Calculated properties

O(2×1)/Mo(110) with threefold-hollow adsorption at θ_O = 0.5, surface Mo atom (bonded to 2 O and 10 Mo, and to N of the adsorbate; 1.0 Å below the adsorbate-free surface's top heavy atom) beside intact adsorbed Hf(NEtMe)4, at a coverage of 0.55/nm²
functional: r²SCAN ΔSCF on r²SCAN+rVV10 geometries
remark: its lab check passed, but had no case like this; at best metastable, as a reacted form is lower
Mo 3d5/2 binding energy (referenced to the Fermi level, calibrated to one measured line): 228.33 eV
molybdenum 3d5/2 core-electron binding energy shift (ΔCEBE) from the same level in the substrate: 0.43 eV
initial-state contribution to the substrate-referenced molybdenum 3d5/2 binding-energy shift: 0.49 eV
core-hole screening contribution to the Mo 3d5/2 BE shift relative to the substrate signal: -0.06 eV